DFT results

DFT-PBEsol predicts that a Pb dopant on a Lu site in LiLuC2O6 [#148] (1 in 4) has a substitution energy E_sub of 7.14 eV.

DFT (r2SCAN) predicts that RhCu2Zn5 [#12] has an average DOS within approximately ±0.4 eV of the Fermi level of 0.272 states/eV per atom.

DFT (r2SCAN) gives the (10-10) surface of Sr6Pt2Pd [#162] (12.7 Å film) (remark: doubtful) an average DOS within approximately ±0.2 eV of the Fermi level of 0.411 states/eV per atom.

HISS gives the (100) surface of MoNi2Si2 [#127] (16.8 Å film) a work function Φ of 5.35 eV.

hybrid DFT (HSE06) gives the (100) surface of Ti6CoCu [I4/mmm] (4.2 Å film) an average DOS within approximately ±0.2 eV of the Fermi level of 0.664 states/eV per atom.

DFT-PBEsol gives a Sr dopant on a Rb site in Rb2LiInF6 [#225] (1 in 8) a substitution energy E_sub of -0.40 eV.

hybrid DFT (HSE06) gives neutral Se on the Te site (next to 3 Cd and 1 Mg) in MgCd4Se2Te3 [#8] (30-atom cell) an average nearest-neighbor outward relaxation at the defect site of -0.142 Å and a maximum host-atom displacement of 0.186 Å.

hybrid DFT (HSE06) predicts that neutral Sr on the Pd site (7-fold site) in Sr3Pd8Au [#12] (36-atom cell) has an average DOS within approximately ±0.4 eV of the Fermi level of 0.261 states/eV per atom.